Simulation summary

At the r2SCAN meta-GGA level, the (100) surface of In2PtSr (space group Cmcm, #63) (top layer In2PtSr, then In2PtSr) shows a surface energy of 0.98 J/m2.

According to HSE06 hybrid DFT, substitutional fluorine on the selenium site (F_Se) in HfAgKTe2Se (space group P21/m, #11) has a transition level above valence band (+1/0) of 0.59 eV and a transition level below conduction band (+1/0) of 0.03 eV.

At the HSE06 hybrid DFT level, the (0001) surface of MgB9N (space group R-3m, #166) (top layer Mg, then 3 B, from the bulk band edges) shows an electron affinity of 3.22 eV.

At the HSE06 hybrid DFT level, B migration by the interstitial mechanism in HfO2 (space group Pca21) (polar orthorhombic, charge -1) shows a migration barrier (along [1 0 0]) of 1.36 eV.

According to r2SCAN meta-GGA, the (130) surface of Ti2GeSi3 (space group C2221, #20) (top layer Ti2GeSi3, then Ti2GeSi3) has a work function of 4.12 eV.

According to r2SCAN meta-GGA, the (100) surface of InCo2Zr2 (space group P4/mbm, #127) (top layer Zr, then Co) has a surface energy of 1.94 J/m2.

At the PBE0 level, the hafnium–sulfur complex (Hf_Al–S_N) in AlN (remark: at or just beyond a band edge in HSE06) shows a transition level above valence band (0/-1) of 6.02 eV and a transition level below conduction band (0/-1) of 0.30 eV.

At the r²SCAN+rVV10 with HSE06 band edges level, substitutional bromine on the sulfur site (Br_S) in Nb2PS10 (space group P21212, #18) (Wyckoff position 4c at (0.19, 0.72, 0.07), growth conditions giving the defect its lowest formation energy) shows a formation energy with Fermi level in mid gap of 1.51 eV.

At the HSE06 hybrid DFT level, the hydrogen interstitial (H_i) in MoWSe4 (space group Cmm2, #35) shows a transition level above valence band (+1/0) of 1.06 eV and a transition level below conduction band (+1/0) of 0.44 eV.

According to r²SCAN+rVV10 with HSE06 band edges, the hydrogen interstitial (H_i) in SrSeO3 (space group P21/c, #14) (in the growth regime where the defect forms most readily) (remark: further charges may be stable) has a formation energy with Fermi level in mid gap of 1.50 eV.

At the HSE06 hybrid DFT level, the arsenic–vacancy complex (As_Si–V_Ge) in zinc-blende SiGe (ordered arrangement of the alloy atoms) (remark: As_Si–v_Ge(-2) can rearrange into a lower defect) shows a net spin moment (charge -2) of 1 μB.

According to r2SCAN meta-GGA, the (111) surface of Co21Ga2B6 (space group Fm-3m) (ending in 7 Co over Co and, on the other side, ending in Co over Ga) has a mean surface energy of 2.21 J/m² and a mean tensile surface stress averaged over directions of 2.2 N/m.

At the r²SCAN+rVV10 with HSE06 band edges level, substitutional nickel on the zinc site (Ni_Zn) in Zn2TeSe (space group I-42d, #122) shows a transition level above valence band (+1/0) of 0.13 eV, a transition level below conduction band (+1/0) of 2.15 eV, a transition level above valence band (0/-1) of 1.42 eV and a transition level below conduction band (0/-1) of 0.86 eV.

At the PBE0 level, the nitrogen–vacancy complex (N_O–V_Mg) in MgO (remark: N_O–v_Mg(+5) may not be converged; N_O–v_Mg(+3) can rearrange into a lower defect; N_O–v_Mg can rearrange into a lower defect) shows a transition level above valence band (+5/+3) of 0.76 eV.

According to r²SCAN with HSE06 band edges, substitutional chromium on the tantalum site (Cr_Ta) in TaGaSr2O6 (space group I4/m, #87) has an emission width at 300 K (electron capture at charge -1) of 0.68 eV.

According to r²SCAN+rVV10, the (101) surface of BiAl2As (space group I-42d, #122) (top layer half a plane of Bi, then Al, from the bulk band edges) has an electron affinity of 3.56 eV.